Relaxed structures from a DFT study of interstitial H near the interface of amorphous Al2O3 on amorphous SiO2

They can include metastable forms and reference structures, such as a clean host or a free molecule. Learned potentials proposed many of the starting structures, and made any amorphous part.

A periodic cell (Al52HO148Si35, charge -1), relaxed in r2SCAN:
236
Lattice="11 0 0 0 11 0 0 0 24.3453" pbc="T T T"
Al 2.555 2.911 0.147
Al 2.412 8.633 0.062
Al 5.363 0.95 0.174
Si 7.167 7.386 0.209
O 2.981 6.169 0.266
O 4.23 8.625 0.286
O 1.098 1.961 0.381
Si 8.942 5.138 0.423
O 4.111 2.141 0.522
Al 6.037 4.805 0.59
O 2.568 10.33 0.692
Al 1.053 0.229 0.811
Al 10.569 2.811 0.865
O 7.691 4.33 1.135
O 9.447 1.573 1.158
O 6.143 6.532 1.199
Al 9.888 7.762 1.229
O 8.129 8.336 1.162
O 9.573 6.043 1.654
O 1.925 8.01 1.654
O 5.189 0.182 1.782
O 2.664 3.673 1.784
Al 4.171 9.73 1.805
Al 2.433 6.328 1.923
O 5.464 4.078 2.059
Al 4.198 2.926 2.194
O 10.962 3.562 2.414
Al 8.52 1.292 2.55
O 0.717 10.871 2.532
O 10.582 8.541 2.578
O 5.685 8.614 2.626
Al 7.404 9.138 2.704
O 7.525 10.858 2.77
Al 1.348 9.185 2.893
Al 7.133 4.111 3
Al 10.343 5.153 3.013
O 1.236 5.565 2.973
Al 5.462 6.852 2.952
O 7.104 2.277 3.135
Al 1.564 3.711 3.216
O 3.719 6.501 3.199
Al 5.934 0.872 3.308
O 3.147 9.773 3.252
O 4.442 2.004 3.666
O 8.764 4.397 3.673
Al 0.351 0.883 3.931
O 9.635 1.369 3.923
O 1.673 2.03 3.939
O 6.361 5.604 3.899
O 8.357 8.316 3.901
O 10.162 6.269 4.344
Al 10.218 8.002 4.295
O 2.834 4.107 4.437
O 1.009 8.534 4.511
O 5.534 10.794 4.678
Al 3.007 5.814 4.782
Al 3.873 10.2 4.801
Al 3.173 2.337 5.009
Al 9.081 5.188 5.339
Al 9.379 2.362 5.37
O 10.827 3.333 5.398
O 0.249 10.892 5.434
O 6.055 7.823 5.486
O 2.998 0.511 5.636
Al 7.842 8.242 5.606
Al 6.194 5.991 5.73
O 3.553 8.723 5.717
O 4.354 5.903 5.897
O 7.966 10.056 5.934
O 8.3 3.61 6.011
O 7.974 6.432 6.036
Al 1.857 8.308 6.003
O 1.888 6.554 6.108
O 9.781 8.407 6.069
Al 6.476 10.939 6.234
Al 9.668 10.379 6.382
Al 1.568 0.14 6.594
O 6.47 1.579 6.638
O 9.463 1.206 6.68
O 3.459 2.99 6.692
O 5.997 4.508 6.849
O 10.198 5.445 6.75
Al 4.86 8.191 6.862
Al 10.893 3.894 7.03
Al 7.019 3.112 7.095
O 5.689 9.743 7.201
Al 4.27 4.601 7.263
O 1.603 9.504 7.352
Al 9.601 6.842 7.639
O 1.198 1.448 7.694
O 1.448 4.217 7.694
Al 1.702 5.937 7.818
H 5.986 7.008 7.776
Al 2.445 2.814 8.241
O 10.007 10.444 8.151
Al 10.415 1.274 8.297
O 3.405 5.889 8.329
O 10.012 3.076 8.354
O 0.313 6.951 8.435
O 8.534 8.104 8.437
O 3.943 8.743 8.489
O 8.525 5.69 8.718
O 7.244 3.294 8.906
O 4.171 3.656 8.961
Al 2.389 9.358 8.983
Al 5.575 9.622 8.966
Al 7.354 6.987 9.229
Al 8.775 9.684 9.168
O 7.213 10.483 9.218
Al 8.862 4.054 9.3
O 4.934 0.159 9.655
Al 5.747 3.687 9.808
O 1.853 2.716 9.927
O 6.091 8.142 9.885
O 2.333 10.836 9.949
O 10.736 1.01 10.144
Al 3.622 5.367 10.107
O 1.651 5.455 10.168
Al 0.579 6.886 10.197
O 5.545 5.36 10.31
O 1.821 8.193 10.279
Al 6.567 0.677 10.436
Al 1.481 1.22 10.779
O 9.693 4.155 10.84
O 9.358 9.871 10.784
O 8.187 1.26 10.893
O 7.659 6.732 11.034
O 5.806 2.433 11.073
O 10.229 7.273 11.134
Al 3.932 10.822 11.067
Si 9.527 0.412 11.155
O 3.909 6.849 11.169
Al 1.43 3.953 11.252
Al 5.773 7.028 11.282
Si 2.833 7.982 11.612
O 3.244 4.153 11.656
O 3.591 9.326 11.872
O 5.726 10.923 11.88
O 2.996 0.978 12.035
Si 8.922 7.078 12.03
O 0.845 2.351 12.165
O 7.5 3.984 12.185
Si 9.082 4.301 12.333
Si 6.347 2.964 12.562
O 0.823 4.932 12.603
O 10.066 0.617 12.675
O 1.885 7.388 12.766
O 5.925 7.694 12.9
O 9.153 5.772 12.971
O 8.49 8.257 13.057
Si 3.626 4.035 13.249
Si 10.674 2.002 13.27
O 5.233 3.874 13.312
Si 6.013 0.238 13.441
O 9.636 3.208 13.364
O 6.772 1.688 13.469
Si 1.558 5.982 13.545
Si 3.162 1.11 13.662
Si 7.043 8.407 13.799
O 3.035 2.695 13.976
O 2.997 5.319 14.019
O 4.576 0.496 14.139
O 6.811 10.015 14.088
O 2.058 0.225 14.433
O 0.053 1.737 14.817
O 0.617 6.397 14.774
O 7.113 7.76 15.286
Si 0.983 0.655 15.563
O 0.185 10.389 16.129
Si 10.957 6.529 16.217
O 9.778 5.445 16.485
O 10.323 8.002 16.464
O 1.745 1.336 16.794
Si 6.881 7.863 16.868
O 5.403 7.3 17.225
O 1.127 6.298 17.299
O 7.086 9.441 17.329
Si 10.678 9.358 17.263
O 8.166 1.21 17.649
O 7.795 6.757 17.624
O 1.709 3.754 17.678
Si 8.838 5.545 17.808
O 3.218 8.336 17.918
O 8.193 4.04 18.018
Si 1.855 2.22 18.116
O 9.445 9.986 18.078
Si 7.966 10.603 18.101
Si 1.86 5.249 18.26
O 3.42 5.695 18.255
Si 4.225 7.114 18.283
O 0.737 9.028 18.424
Si 8.029 2.539 18.644
O 3.304 1.972 18.803
O 9.762 6.085 19.035
Si 2.22 8.992 19
O 0.756 1.729 19.228
O 6.552 2.303 19.302
O 2.661 10.493 19.31
O 7.291 10.764 19.575
O 1.128 5.232 19.718
O 4.729 7.244 19.833
Si 3.352 0.799 19.925
O 9.085 2.445 19.895
Si 6.371 0.953 20.205
O 4.853 0.453 20.271
Si 10.697 5.745 20.315
O 2.341 8.072 20.332
Si 0.83 1.424 20.837
O 9.749 4.717 21.12
Si 3.685 7.511 21.06
O 2.422 1.273 21.187
O 0.034 0.121 21.336
Si 9.6 3.146 21.28
O 0.037 6.849 21.408
O 0.102 2.627 21.623
O 6.724 1.272 21.711
O 3.424 6.207 21.958
O 4.335 8.676 21.973
O 9.993 8.996 22.193
O 8.581 2.843 22.491
Si 0.083 7.875 22.643
Si 10.211 10.529 22.62
O 8.789 0.25 22.85
Si 7.772 1.498 22.905
O 1.598 8.37 22.933
O 2.606 4 23.191
Si 3.516 5.32 23.315
Si 5.094 9.112 23.302
O 6.489 8.284 23.434
O 5.222 10.677 23.385
O 5.072 4.893 23.55
O 8.066 6.209 23.863
O 0.006 10.512 24.012
O 10.569 7.345 24.074
O 6.894 1.702 24.237
O 10.072 4.179 24.233

A periodic cell (Al52HO148Si35, net moment 1 μB), relaxed in r2SCAN:
236
Lattice="11 0 0 0 11 0 0 0 24.3453" pbc="T T T"
Al 2.369 8.414 0.029
Al 5.328 1 0.12
Al 2.476 2.913 0.126
O 2.855 6.341 0.183
Si 7.108 7.42 0.227
O 4.176 8.698 0.34
O 1.026 1.952 0.356
Si 8.88 5.156 0.394
O 4.051 2.163 0.494
Al 5.976 4.816 0.563
O 2.374 10.294 0.584
Al 0.869 0.212 0.743
Al 10.495 2.807 0.83
O 7.629 4.35 1.118
O 9.416 1.537 1.161
O 6.046 6.545 1.153
Al 9.828 7.764 1.218
O 8.069 8.313 1.231
O 9.52 6.041 1.633
Al 3.826 9.998 1.605
O 5.116 0.193 1.726
O 1.842 7.998 1.678
O 2.613 3.71 1.752
Al 2.358 6.314 1.916
O 5.414 4.11 2.056
Al 4.146 2.954 2.166
O 10.891 3.542 2.386
O 0.602 10.858 2.489
Al 8.485 1.27 2.553
O 10.492 8.532 2.59
Al 7.385 9.097 2.816
O 7.473 10.839 2.771
O 1.161 5.539 2.934
Al 5.405 6.785 2.885
O 5.766 8.477 2.916
Al 1.237 9.184 2.866
Al 7.109 4.112 2.977
Al 10.292 5.147 2.978
O 7.062 2.275 3.086
Al 5.904 0.866 3.248
Al 1.49 3.686 3.181
O 3.662 6.438 3.166
O 3.047 9.865 3.171
O 4.394 1.997 3.618
O 8.732 4.384 3.677
Al 0.3 0.87 3.902
O 1.634 1.996 3.874
O 6.34 5.623 3.897
O 9.582 1.361 3.95
O 8.353 8.382 4.075
O 10.14 6.269 4.311
Al 10.169 7.997 4.32
O 2.737 4.071 4.42
O 0.957 8.541 4.503
Al 3.842 10.279 4.677
O 5.525 10.838 4.67
Al 3.005 5.757 4.765
Al 3.131 2.337 4.973
Al 9.108 5.194 5.335
Al 9.397 2.373 5.395
O 10.859 3.323 5.397
O 0.225 10.894 5.435
O 2.97 0.532 5.584
O 3.531 8.798 5.609
Al 6.192 5.955 5.717
O 4.387 5.693 5.804
Al 7.865 8.218 5.795
O 7.968 6.384 5.991
Al 1.844 8.324 5.965
O 8.36 3.647 6.053
O 1.978 6.583 6.116
O 6.069 7.742 6.118
O 7.948 10.045 6.092
Al 6.479 0.035 6.219
O 9.816 8.353 6.165
Al 9.671 10.42 6.425
Al 1.571 0.149 6.569
O 6.53 1.674 6.617
O 9.476 1.232 6.723
O 3.503 2.956 6.67
O 10.28 5.489 6.711
Al 4.701 8.524 6.886
Al 10.965 3.934 7.012
O 6.084 4.593 7
Al 7.115 3.161 7.162
O 5.566 9.999 7.247
Al 4.307 4.54 7.256
O 1.655 9.516 7.338
Al 9.803 6.914 7.623
O 1.247 1.45 7.689
O 1.535 4.236 7.671
Al 1.827 5.95 7.843
Al 2.495 2.798 8.239
H 6.539 5.953 8.217
O 10.088 10.468 8.171
Al 10.486 1.302 8.32
O 3.535 5.875 8.328
O 10.117 3.103 8.36
O 0.458 6.997 8.436
O 8.678 8.116 8.466
O 3.957 8.753 8.511
O 8.808 5.711 8.796
O 7.353 3.339 8.959
O 4.242 3.608 8.954
Al 2.391 9.39 9.005
Al 5.668 9.636 8.994
Al 8.877 9.703 9.199
Al 7.655 6.967 9.349
O 7.285 10.434 9.281
Al 8.999 4.045 9.355
O 5.012 0.142 9.706
O 6.18 7.995 9.679
Al 5.807 3.661 9.834
O 1.895 2.729 9.927
O 2.393 10.863 9.962
Al 3.682 5.347 10.134
O 1.721 5.462 10.144
O 10.804 1.027 10.162
Al 0.65 6.893 10.22
O 1.863 8.223 10.305
O 5.572 5.296 10.409
Al 6.636 0.663 10.497
Al 1.548 1.242 10.809
O 9.463 9.87 10.811
O 8.263 1.245 10.904
O 9.807 4.124 10.901
O 5.886 2.413 11.095
O 7.737 6.736 11.104
O 3.966 6.879 11.126
Al 3.994 10.837 11.105
Si 9.612 0.415 11.184
Al 5.827 6.997 11.231
O 10.285 7.261 11.152
Al 1.464 3.962 11.256
Si 2.896 7.997 11.622
O 3.28 4.158 11.665
O 3.656 9.336 11.882
O 5.79 10.922 11.927
O 3.057 0.993 12.059
Si 9.012 7.077 12.106
O 0.906 2.366 12.187
O 7.581 3.979 12.199
Si 9.163 4.288 12.383
Si 6.415 2.974 12.585
O 0.872 4.965 12.588
O 10.144 0.62 12.699
O 1.956 7.392 12.77
O 5.986 7.768 12.804
O 9.229 5.76 13.02
O 8.555 8.256 13.11
Si 10.748 2.003 13.306
O 5.287 3.886 13.305
Si 3.678 4.039 13.259
O 9.701 3.2 13.419
Si 6.076 0.253 13.487
O 6.836 1.703 13.497
Si 1.609 5.992 13.556
Si 3.219 1.117 13.694
Si 7.072 8.422 13.79
O 3.093 2.703 13.994
O 3.046 5.324 14.024
O 6.881 10.028 14.113
O 4.635 0.511 14.172
O 2.115 0.219 14.443
O 0.126 1.737 14.845
O 0.649 6.408 14.765
O 7.052 7.735 15.255
Si 1.041 0.637 15.584
O 0.226 10.375 16.127
Si 10.953 6.53 16.197
O 9.772 5.443 16.439
O 10.309 8.002 16.424
O 1.808 1.318 16.808
Si 6.851 7.85 16.847
O 5.377 7.293 17.222
Si 10.661 9.349 17.241
O 1.111 6.299 17.29
O 7.061 9.427 17.303
O 8.13 1.199 17.597
O 7.777 6.741 17.577
O 1.69 3.755 17.656
Si 8.821 5.53 17.759
O 3.183 8.332 17.902
O 8.172 4.026 17.96
O 9.422 9.991 18.032
Si 1.848 2.229 18.117
Si 7.939 10.599 18.067
Si 1.84 5.247 18.25
O 3.398 5.696 18.264
Si 4.197 7.119 18.277
O 0.691 8.996 18.42
Si 7.988 2.529 18.588
O 3.279 2.01 18.848
O 9.738 6.067 18.991
Si 2.182 8.998 18.974
O 0.725 1.727 19.199
O 6.501 2.295 19.227
O 2.606 10.513 19.242
O 7.268 10.775 19.546
O 1.102 5.224 19.704
O 4.698 7.275 19.83
Si 3.31 0.786 19.912
O 9.033 2.428 19.851
Si 6.315 0.956 20.146
O 4.813 0.405 20.22
Si 10.661 5.731 20.279
O 2.308 8.111 20.326
Si 0.777 1.392 20.803
Si 3.64 7.524 21.042
O 9.712 4.698 21.076
O 2.363 1.217 21.182
Si 9.562 3.128 21.229
O 10.945 0.098 21.273
O 10.983 6.828 21.387
O 0.056 2.6 21.592
O 6.612 1.341 21.657
O 3.347 6.198 21.903
O 4.276 8.634 22.031
O 9.895 8.966 22.124
O 8.546 2.835 22.447
Si 10.086 10.507 22.532
Si 10.998 7.872 22.603
O 8.655 0.222 22.73
Si 7.696 1.511 22.825
O 1.507 8.369 22.903
O 2.464 4.069 23.23
Si 3.404 5.366 23.285
Si 5.032 9.151 23.328
O 5.103 10.723 23.355
O 6.449 8.369 23.484
O 4.936 4.909 23.581
O 7.988 6.237 23.859
O 10.823 10.512 23.953
O 10.486 7.359 24.05
O 6.857 1.732 24.185
O 9.995 4.179 24.207

A periodic cell (Al52HO148Si35, net moment 1 μB), relaxed in r2SCAN:
236
Lattice="11 0 0 0 11 0 0 0 24.3453" pbc="T T T"
Al 2.396 8.445 0.041
Al 5.366 0.996 0.135
Al 2.492 2.891 0.127
O 2.893 6.312 0.21
Si 7.132 7.383 0.26
O 1.034 1.945 0.39
O 4.202 8.693 0.351
O 4.054 2.125 0.5
Si 8.91 5.133 0.468
Al 6.008 4.776 0.592
O 2.416 10.302 0.62
Al 0.903 0.207 0.783
Al 10.514 2.799 0.899
O 9.439 1.528 1.234
O 7.66 4.328 1.184
O 6.075 6.505 1.187
Al 9.865 7.736 1.23
O 8.112 8.297 1.229
Al 3.88 9.977 1.638
O 5.161 0.186 1.74
O 9.551 6.027 1.709
O 1.862 7.999 1.674
O 2.612 3.661 1.764
Al 2.378 6.323 1.931
O 5.423 4.047 2.058
Al 4.149 2.909 2.179
O 10.897 3.549 2.457
O 0.634 10.852 2.531
Al 8.495 1.274 2.619
O 10.538 8.491 2.607
Al 7.431 9.079 2.801
O 7.518 10.821 2.825
Al 5.422 6.777 2.926
O 5.81 8.466 2.862
Al 1.277 9.17 2.887
Al 7.099 4.091 3.031
O 1.188 5.549 2.978
O 7.059 2.253 3.131
Al 10.284 5.131 3.087
Al 1.518 3.699 3.191
O 3.671 6.456 3.186
O 3.071 9.829 3.191
Al 5.906 0.84 3.288
O 4.364 1.946 3.635
O 8.716 4.383 3.753
Al 0.284 0.844 3.943
O 6.284 5.548 3.918
O 9.595 1.401 4.019
O 1.542 2.049 4.018
O 8.412 8.307 4.036
Al 10.221 7.936 4.321
O 2.796 4.063 4.394
O 10.216 6.198 4.5
O 0.992 8.507 4.512
O 5.517 10.722 4.628
Al 3.838 10.214 4.72
Al 2.979 5.757 4.764
Al 3.114 2.326 5
Al 9.342 2.365 5.488
Al 9.118 5.089 5.466
O 0.228 10.848 5.45
O 2.98 0.507 5.596
O 10.631 3.568 5.605
Al 7.756 8.112 5.679
O 3.518 8.745 5.659
Al 6.151 5.874 5.755
O 5.994 7.717 5.833
O 4.326 5.718 5.86
O 7.914 6.326 5.938
Al 1.845 8.303 6.001
O 1.895 6.543 6.13
O 7.968 9.916 6.056
Al 6.488 10.891 6.149
O 8.253 3.583 6.157
O 9.917 8.368 6.167
O 6.519 1.554 6.364
Al 9.669 10.355 6.434
Al 1.576 0.142 6.577
O 9.494 1.15 6.744
O 3.372 2.977 6.689
Al 4.735 8.368 6.898
O 5.982 4.457 7.003
Al 6.944 2.997 7.13
O 9.948 5.514 7.159
O 5.597 9.871 7.202
Al 10.733 3.944 7.315
Al 4.234 4.534 7.269
O 1.644 9.523 7.357
Al 10 7.228 7.552
O 1.198 1.42 7.712
O 1.368 4.244 7.778
Al 1.796 5.937 7.864
O 10.024 10.34 8.21
Al 2.396 2.815 8.277
H 8.708 5.105 8.289
O 3.477 5.876 8.344
Al 10.468 1.17 8.356
O 0.55 7.123 8.434
O 9.94 2.911 8.54
O 3.959 8.748 8.517
O 8.749 7.891 8.634
O 7.024 2.804 8.934
O 4.077 3.593 8.954
Al 2.42 9.418 9.007
Al 5.658 9.669 8.966
O 7.291 10.522 9.137
O 8.287 5.079 9.172
Al 8.773 9.589 9.241
Al 7.394 6.775 9.251
O 5.012 0.246 9.573
Al 5.653 3.666 9.743
Al 8.753 3.352 9.839
O 6.175 8.135 9.787
O 2.45 10.903 9.948
O 1.786 2.747 9.967
Al 6.652 0.894 10.197
O 10.889 0.881 10.2
Al 3.625 5.392 10.159
O 1.668 5.519 10.175
Al 0.666 6.979 10.239
O 5.537 5.332 10.296
O 1.868 8.304 10.353
O 8.424 1.523 10.573
Al 1.597 1.242 10.857
O 9.216 9.96 10.872
O 10.117 3.962 10.99
Al 4.08 10.908 11.035
Si 9.591 0.475 11.141
O 5.822 2.502 11.083
O 7.667 6.737 11.075
O 10.248 7.28 11.109
Al 1.288 3.989 11.246
O 3.963 6.916 11.156
Al 5.812 7.104 11.257
O 3.259 4.204 11.627
Si 2.93 8.074 11.644
O 5.954 0.046 11.742
O 3.739 9.404 11.843
O 7.812 3.852 11.867
O 3.131 1.05 12.013
Si 8.952 7.079 12.035
O 0.912 2.288 12.29
Si 9.35 4.287 12.401
Si 6.495 3.083 12.468
O 9.913 0.732 12.694
O 0.885 4.994 12.654
O 1.98 7.46 12.787
O 5.973 7.829 12.845
O 9.204 5.765 12.963
O 8.565 8.239 13.083
Si 3.787 4.137 13.176
O 5.435 4.098 13.163
Si 6.2 0.339 13.32
O 6.923 1.819 13.386
Si 10.71 1.981 13.369
Si 3.34 1.194 13.64
O 9.749 3.26 13.555
Si 1.671 6.041 13.567
Si 7.103 8.493 13.771
O 3.31 2.781 13.946
O 4.76 0.54 14.026
O 3.135 5.394 13.975
O 6.989 10.123 13.988
O 2.247 0.329 14.441
O 0.733 6.443 14.799
O 0.08 1.59 14.877
O 7.077 7.856 15.258
Si 1.146 0.622 15.594
O 0.465 10.285 16.144
Si 0.015 6.545 16.22
O 9.834 5.454 16.448
O 10.355 8.008 16.456
O 1.845 1.375 16.81
Si 6.902 7.907 16.853
O 5.434 7.346 17.25
O 1.166 6.315 17.318
Si 10.755 9.351 17.256
O 7.132 9.473 17.33
O 7.836 6.779 17.544
O 8.172 1.255 17.592
O 1.737 3.773 17.707
Si 8.866 5.56 17.756
O 3.22 8.344 17.934
O 8.196 4.067 17.962
O 9.516 10.086 17.964
Si 1.89 2.242 18.149
Si 8.018 10.654 18.061
Si 1.898 5.269 18.283
O 3.458 5.714 18.28
Si 4.252 7.142 18.3
O 0.715 8.976 18.489
Si 8.025 2.572 18.595
O 3.324 2.006 18.866
O 9.774 6.082 19
Si 2.217 8.993 19.017
O 0.772 1.716 19.226
O 6.543 2.322 19.241
O 2.638 10.51 19.28
O 7.363 10.819 19.551
O 1.152 5.262 19.732
O 9.08 2.472 19.849
Si 3.361 0.783 19.931
O 4.752 7.282 19.854
Si 6.372 0.973 20.148
O 4.874 0.401 20.206
Si 10.701 5.758 20.289
O 2.357 8.097 20.359
Si 0.826 1.389 20.834
O 9.773 4.719 21.099
Si 3.692 7.516 21.069
O 2.418 1.223 21.205
Si 9.608 3.15 21.239
O 0.005 0.097 21.331
O 0.003 6.872 21.382
O 0.095 2.603 21.604
O 6.655 1.347 21.664
O 3.404 6.193 21.934
O 4.311 8.642 22.05
O 9.905 8.978 22.181
O 8.578 2.862 22.448
Si 0.016 7.876 22.629
Si 10.121 10.518 22.581
O 8.705 0.262 22.768
Si 7.729 1.54 22.837
O 1.523 8.382 22.927
O 2.501 4.054 23.238
Si 3.447 5.348 23.312
Si 5.079 9.134 23.349
O 5.187 10.704 23.377
O 6.474 8.316 23.503
O 4.977 4.881 23.601
O 8.028 6.201 23.911
O 10.848 10.498 24.01
O 10.519 7.317 24.065
O 6.877 1.769 24.188
O 10.023 4.162 24.268

A periodic cell (Al52HO148Si35, charge -1), relaxed in r2SCAN:
236
Lattice="11 0 0 0 11 0 0 0 24.3453" pbc="T T T"
Al 1.937 9.184 0.039
Al 2.63 2.87 0.079
Al 5.488 0.997 0.204
O 1.046 2.102 0.209
Si 8.833 5.253 0.267
Si 7.09 7.531 0.294
O 3.855 8.986 0.295
O 3.012 6.185 0.357
O 4.314 2.284 0.463
Al 10.587 3.008 0.689
O 7.646 4.282 0.738
Al 6.014 4.859 0.675
O 2.268 10.805 0.805
Al 0.546 0.538 0.973
O 9.772 1.464 1.034
O 6.125 6.588 1.246
Al 9.823 7.78 1.28
O 8.095 8.406 1.277
O 9.386 6.057 1.631
O 1.76 8.316 1.628
O 2.683 3.567 1.724
Al 3.703 10.194 1.67
O 5.116 0.215 1.782
Al 2.36 6.639 1.879
Al 8.435 1.291 2.215
Al 4.261 2.984 2.163
O 5.428 4.27 2.225
O 10.897 3.618 2.329
O 6.972 2.279 2.607
O 10.464 8.609 2.639
O 0.452 0.091 2.718
O 1.161 5.651 2.733
O 7.5 10.865 2.724
Al 10.306 5.218 2.893
Al 7.41 9.142 2.88
Al 5.433 6.84 2.958
O 5.804 8.523 2.991
Al 1.15 9.436 2.956
Al 1.576 3.829 3.058
O 3.642 6.646 3.205
Al 5.954 0.909 3.27
O 3.005 9.979 3.252
Al 6.855 3.984 3.472
O 4.406 2.051 3.642
O 9.35 1.57 3.716
O 8.743 4.353 3.809
O 1.605 2.192 3.9
O 6.346 5.728 4.035
Al 0.076 1.338 4.073
O 10.158 6.347 4.218
O 8.359 8.495 4.19
O 2.764 4.227 4.361
Al 10.153 8.1 4.388
O 0.879 8.803 4.605
Al 3.827 10.372 4.749
Al 3.091 5.878 4.764
O 5.527 10.953 4.753
Al 3.103 2.432 4.938
Al 8.821 2.783 4.937
O 6.943 3.07 4.995
O 10.615 3.047 5.338
Al 9.181 5.379 5.331
O 10.924 0.287 5.596
O 2.834 0.584 5.584
O 3.504 8.845 5.635
O 4.409 5.803 5.882
Al 6.244 5.96 5.853
Al 7.93 8.291 5.926
O 1.956 6.641 6.041
Al 1.81 8.392 5.995
O 8.014 6.414 6.093
O 6.134 7.74 6.242
O 9.834 8.149 6.206
H 8.579 4.042 6.302
O 7.907 10.126 6.263
Al 6.361 0.145 6.397
Al 9.306 0.193 6.415
O 8.492 1.713 6.359
Al 1.426 0.192 6.563
O 3.456 3.038 6.623
O 10.414 5.444 6.642
Al 7.035 2.947 6.87
Al 10.872 3.779 6.886
Al 4.677 8.457 6.877
O 6.11 4.558 7.058
O 6.01 1.6 7.216
Al 4.341 4.536 7.235
O 5.497 9.935 7.268
O 1.576 9.571 7.377
O 1.424 4.144 7.627
Al 9.846 6.894 7.562
Al 1.749 5.866 7.682
O 1.306 1.441 7.782
O 9.849 0.022 8.113
Al 2.524 2.823 8.245
O 10.096 3.021 8.322
O 3.42 5.781 8.3
O 0.487 6.931 8.422
O 8.808 8.186 8.49
O 3.919 8.642 8.514
Al 10.771 1.446 8.717
O 8.817 5.738 8.73
O 7.409 3.292 8.873
O 4.169 3.562 8.966
Al 2.394 9.352 9.017
Al 5.655 9.531 8.984
Al 8.897 9.834 9.089
Al 8.957 4.042 9.264
O 7.256 10.358 9.29
Al 7.817 7.045 9.386
O 6.225 7.857 9.599
Al 5.852 3.578 9.665
O 4.985 10.991 9.74
O 1.829 2.656 9.954
Al 3.669 5.24 10.092
O 2.4 10.78 10.053
O 1.716 5.373 10.232
Al 0.682 6.813 10.192
O 5.573 5.191 10.34
O 1.876 8.158 10.316
O 10.904 0.952 10.391
Al 6.62 0.6 10.463
O 9.567 9.8 10.695
O 9.823 4.059 10.825
Al 1.67 1.181 10.945
O 8.279 1.086 10.975
O 5.92 2.337 10.995
O 7.788 6.658 11.097
O 3.988 6.786 11.096
Al 5.855 6.858 11.166
O 10.33 7.164 11.164
Al 4.026 10.706 11.16
Si 9.632 0.284 11.278
Al 1.463 3.9 11.303
Si 2.913 7.889 11.617
O 3.279 4.043 11.682
O 5.798 10.851 11.933
O 3.662 9.223 11.953
O 3.152 0.924 12.115
O 7.61 3.898 12.124
Si 9.061 6.971 12.113
O 0.977 2.263 12.299
Si 9.189 4.183 12.319
Si 6.438 2.897 12.488
O 0.879 4.835 12.685
O 10.156 0.481 12.801
O 1.978 7.272 12.764
O 6.036 7.664 12.75
O 9.258 5.638 13.005
O 8.601 8.149 13.121
O 5.336 3.821 13.236
Si 3.727 3.96 13.254
O 6.847 1.645 13.446
Si 10.768 1.896 13.352
O 9.697 3.074 13.355
Si 6.122 0.18 13.479
Si 1.655 5.892 13.582
Si 3.3 1.054 13.751
Si 7.097 8.324 13.762
O 3.109 5.245 14.029
O 3.193 2.635 14.055
O 6.936 9.941 14.075
O 4.701 0.411 14.227
O 2.16 0.181 14.475
O 0.743 6.332 14.823
O 0.139 1.683 14.905
O 7.046 7.656 15.245
Si 1.084 0.589 15.615
O 0.285 10.303 16.124
Si 0.076 6.445 16.265
O 9.914 5.342 16.532
O 10.423 7.913 16.49
O 1.856 1.248 16.848
Si 6.932 7.766 16.847
O 5.482 7.221 17.314
O 7.176 9.348 17.283
Si 10.765 9.286 17.264
O 1.243 6.227 17.35
O 7.886 6.654 17.545
O 8.212 1.128 17.634
O 1.86 3.681 17.721
Si 8.934 5.465 17.827
O 3.296 8.293 17.958
O 8.308 3.95 18.069
O 9.523 9.921 18.052
Si 8.037 10.513 18.073
Si 1.996 2.146 18.16
Si 1.96 5.176 18.324
O 3.506 5.653 18.375
Si 4.3 7.082 18.377
O 0.817 9.007 18.437
Si 8.128 2.436 18.665
O 3.452 1.887 18.825
Si 2.289 8.948 19.034
O 9.819 6.061 19.064
O 0.905 1.652 19.276
O 6.674 2.208 19.376
O 2.751 10.436 19.383
O 7.383 10.648 19.556
O 1.162 5.119 19.744
O 9.203 2.262 19.893
O 4.779 7.275 19.923
Si 3.488 0.732 19.967
Si 6.499 0.831 20.24
O 4.98 0.355 20.305
Si 10.732 5.627 20.339
O 2.35 8.01 20.35
Si 0.997 1.367 20.887
O 9.737 4.57 21.043
Si 3.704 7.537 21.135
O 2.588 1.259 21.232
Si 9.695 3.003 21.266
O 0.277 0.029 21.427
O 0.081 6.627 21.53
O 0.213 2.561 21.623
O 6.891 1.072 21.757
O 3.452 6.243 22.026
O 4.302 8.76 22
O 10.099 8.873 22.122
O 8.733 2.663 22.516
Si 10.393 10.363 22.615
Si 0.132 7.739 22.677
O 9.002 0.095 22.874
Si 7.955 1.304 22.926
O 1.61 8.343 22.921
O 2.632 4.042 23.195
Si 3.522 5.37 23.397
Si 4.881 9.289 23.387
O 5.037 10.863 23.352
O 5.072 4.939 23.622
O 6.281 8.51 23.69
O 8.038 6.482 23.822
O 10.062 4.377 24.103
O 0.158 10.282 24.077
O 10.598 7.368 24.155
O 7.175 1.378 24.33
